Calculated properties

When orthorhombic RuWO5 (ruthenium tungsten oxide) (Pmma) is calculated with PBE, the cell volume per atom is 12 Å³/atom.
When rhombohedral Mg2TiHfO6 (magnesium titanium hafnium oxide) (R3) is calculated with SevenNet-l3i5+D3(BJ) (machine-learned potential), the cell volume per atom is 11 Å³/atom.
When an atomically thin sheet of BN (in-plane strain: +1.5%, biaxial) is calculated with non-SCC DFTB+LJ (tight binding) (remark: without LO-TO splitting), the maximum zone-center phonon frequency (no LO-TO splitting) is 1288 cm^-1.
When Zr2Si4C5 (R-3m) is calculated with rev-vdW-DF2 (remark: doubtful: it includes the strain energy of another functional's geometry), the enthalpy of formation is -0.2 eV atom⁻¹.